Computed values

tetragonal CaCu2O2 [I41/amd] / HSE06 / calculated band gap: 2.75 eV
cubic Sr4SiP4 [P-43n] / r2SCAN+rVV10 / formation energy: -1.23 eV/atom
Na3Sc2PuSe6 [C2/m] / r2SCAN / electrons per atom (filled shells, Sc 3d): 1.6 / electrons per atom (filled shells, Pu 6d): 2.1 / electrons per atom (filled shells, Pu 5f): 5.3 / band centre from the valence band top (filled shells, Pu 5f): -0.61 eV / electrons per atom (filled shells, Se 4p): 4.8 / band centre from the valence band top (filled shells, Se 4p): -2.61 eV
NdMo6S8 [R-3] / r2SCAN / mean Bader basin volume (Nd): 19.5 Å³ / mean Bader basin volume (Mo): 13.2 Å³ / mean Bader basin volume (S): 22.5 Å³
orthorhombic C11H6Li2N6O [Ima2] / r2SCAN+rVV10 / field gradient Vzz (O): -17.3 ×10²¹ V/m² / field gradient's asymmetry (O): 0.10 / quadrupole coupling size (O): 10.7 MHz / highest NQR line (O): 3.21 MHz
rhombohedral AgSn2SeS3 [R-3m] / HSE06 / calculated band gap: 0.00 eV
SrCa3Ir [C2/m] / r2SCAN / states at the Fermi level per eV per atom of its element (Sr 4d): 0.59 / states at the Fermi level per eV per atom of its element (Ca 3d): 0.34 / states at the Fermi level per eV per atom of its element (Ir 5d): 0.19
Ni3Pt [Pmmm] / r2SCAN / mean Bader charge (Ni): 0.18 e / mean Bader charge (Pt): -0.55 e
tetragonal V5W4Pd [P4/mmm] / r2SCAN / plasma frequency: 4.58 eV / rms Fermi velocity: 3.91 ×10⁵ m/s / resistivity times mean free path: 10.8 ×10⁻¹⁶ Ω m² / lowest plasma frequency: 3.46 eV / highest plasma frequency: 5.04 eV / resistivity times mean free path along best axis: 8.80 ×10⁻¹⁶ Ω m²
hexagonal HfV4S8 [P63/mmc] / r2SCAN / shear modulus: 56.5 GPa / Young's modulus: 133 GPa / Poisson ratio: 0.18 / density: 4.63 g/cm³ / hydrostatic bulk modulus: 68.1 GPa / universal anisotropy index: 0.08
YScPd4Sn2 [R-3m] / r2SCAN / resistivity times mean free path along worst axis: 17.8 ×10⁻¹⁶ Ω m²
rhombohedral CsIrF6 [R-3] / r2SCAN shifted to the HSE06 gap / calculated onset above band gap: 0.01 eV / onset of direct absorption at 10 per μm: 3.18 eV / direct absorption at 589 nm: 0.10 per μm / efficiency of an ideal solar cell 0.5 μm thick by direct absorption: 3.9 %
tetragonal Sr3Ge2O7 [I4/mmm] / r2SCAN / bulk modulus: 152 GPa
La2Al3Ge2 [C2/m] / r2SCAN / elastic constant (C46): -0.8 GPa
Rb2HgF8 [C2/m] / r2SCAN shifted to the HSE06 gap / refractive index at 589 nm (at 7° from c): 1.71 / refractive index at 589 nm (along b): 1.72 / refractive index at 589 nm (nearly perpendicular to the bc plane): 1.85
Mn5Pd6Sn [P2/m] / r2SCAN / volume: 15.3 Å³/atom
rhombohedral SrMg2Au2Zn2 [R-3m] / r2SCAN / absorption of a small sphere in water (400 to 700 nm): 29 μm²/μm³ / absorption of a small sphere in water (700 to 1350 nm): 3.9 μm²/μm³
tetragonal TiMnCu4In2 [P4/mmm] / r2SCAN+SOC / spin magnetisation: 0.42 T
orthorhombic ZrTaCr [Imma] / r2SCAN / mean Bader basin volume (Zr): 16.0 Å³ / mean Bader basin volume (Ta): 22.1 Å³ / mean Bader basin volume (Cr): 17.0 Å³
orthorhombic Ru2GeSb [Pmc21] / r2SCAN / colour CIELAB (L*): 75 / colour CIELAB (a*): -2 / colour CIELAB (b*): 2 / colour CIELAB (C*): 3
orthorhombic Zr2Ni3Pt3 [Pmmm] / r2SCAN / bulk modulus: 213 GPa
orthorhombic La12Al5Sn [Immm] / r2SCAN / electrons per atom (filled shells, La 5d): 2.1 / band centre from the Fermi level (filled shells, La 5d): -1.14 eV / electrons per atom (filled shells, La 4f): 0.1 / band centre from the Fermi level (filled shells, La 4f): -0.77 eV / electrons per atom (filled shells, Al 3p): 2.1 / band centre from the Fermi level (filled shells, Al 3p): -1.24 eV
tetragonal Sc12MgIn3 [P4/mmm] / r2SCAN / formation energy: -0.26 eV/atom
rhombohedral ZnMn4F10 [R-3m] / r2SCAN+U / mean electron effective mass: 0.57 m_e
monoclinic SrCu(TeO3)2 [C2/c] / r2SCAN+U / electrons per atom (filled shells, Cu 3d): 9.2 / band centre from the valence band top (filled shells, Cu 3d): -3.58 eV / electrons per atom (filled shells, Te 5s): 1.3 / band centre from the valence band top (filled shells, Te 5s): -8.08 eV / electrons per atom (filled shells, Te 5p): 2.0 / band centre from the valence band top (filled shells, Te 5p): -4.03 eV
hexagonal ZnGa11 [P6/mmm] / r2SCAN / unscreened plasma energy of free electrons: 10.35 eV / least unscreened plasma energy over polarisations: 9.54 eV / lowest plasmon: 13.49 eV / plasmonic quality −ε1/ε2 at 633 nm: 3.8 / sunlight absorbed by an opaque piece: 6 % / daylight through a 10 nm film: 9 %
Y3Au4Al4 [Immm] / r2SCAN / states at the Fermi level per eV per atom of its element (Y 4d): 0.81 / states at the Fermi level per eV per atom of its element (Au 5d): 0.095 / states at the Fermi level per eV per atom of its element (Al 3p): 0.42
tetragonal YMn9Si2 [I41/amd] / r2SCAN / magnetisation: 0.26 T / spin polarisation at Fermi level: -4 %
monoclinic K3Pa2PuTe6 [C2/m] / HSE06 / calculated gap of one spin: 2.34 eV
triclinic CsSb2Se4 [P-1] / r2SCAN+rVV10 / calculated least direct gap: 1.56 eV / calculated band gap with spin-orbit coupling: 1.17 eV
tetragonal Fe2MnAl [I4mm] / r2SCAN / electrons per atom (filled shells, Fe 3d): 6.8 / band centre from the Fermi level (filled shells, Fe 3d): -2.63 eV / electrons per atom (filled shells, Mn 3d): 5.7 / band centre from the Fermi level (filled shells, Mn 3d): -2.89 eV / electrons per atom (filled shells, Al 3p): 2.7 / band centre from the Fermi level (filled shells, Al 3p): -3.70 eV
orthorhombic RbGdMnS3 [Cmcm] / r2SCAN+rVV10 / nearest neighbours (Mn–S): 2.35 Å / nearest neighbours (Gd–S): 2.77 Å / nearest neighbours (Rb–S): 3.35 Å